First-principles data

Formula & System & Functional & Remark & Imaginary vibrational frequency of H in the fixed host (lowest of three modes) [cm⁻¹] & H vibrational frequency (host atoms fixed, middle of three modes) [cm⁻¹] & Highest of the three local vibrational mode (LVM) frequencies of H in the frozen host [cm⁻¹] \\
\hline
excess hydrogen atom in a-TaN & 1.82, 1.83 and 1.85 Å from nearby tantalum atoms, at the highest TS of one cell's lowest-barrier percolating path & r2SCAN & a learned potential made the glass & 795 & 1684 & 2019 \\
excess hydrogen atom in a-WSi$_{2}$ & in one cell, at the highest saddle of the easiest endless path, with nearby atoms W 1.82, W 1.85, Si 2.01, Si 2.05 Å away & r2SCAN & a learned potential made the glass & 457 & 926 & 1575 \\
excess hydrogen atom in a-Ni$_{50}$Zr$_{50}$ & 1.93, 1.96 and 1.97 Å from nearby zirconium atoms, at the highest TS of one cell's lowest-barrier percolating path & r2SCAN & a learned potential made the glass & 512 & 1456 & 1530 \\
excess hydrogen atom in a-Ta$_{2}$N & 1.80, 1.89 and 1.94 Å from nearby tantalum atoms, at the highest TS of one cell's lowest-barrier percolating path & r2SCAN & a learned potential made the glass & 548 & 1386 & 1957 \\
excess hydrogen atom in a-Ta$_{4}$N$_{5}$ & in one cell, at the highest saddle of the easiest endless path, with nearby atoms N 1.25, N 1.36, Ta 2.06, Ta 2.40, Ta 2.59 Å away & r2SCAN & a learned potential made the glass & 1162 & 1032 & 1503 \\